formula	symmetry	method	result
NaMo3O4(PO4)3	P-1	r²SCAN+U	average Na Bader charge 0.91 e; average Mo Bader charge 2.75 e; average P Bader charge 3.90 e; average O Bader charge -1.30 e
In8GaSn6	R-3	r²SCAN	average In Bader charge 0.09 e; average Ga Bader charge -0.16 e; average Sn Bader charge -0.10 e
SrPdGa4	Cmcm	r²SCAN	average Sr Bader charge 1.31 e; average Pd Bader charge -1.01 e; average Ga Bader charge -0.07 e
La2Cu2Ga	Immm	r²SCAN	average La Bader charge 1.19 e; average Cu Bader charge -0.76 e; average Ga Bader charge -0.85 e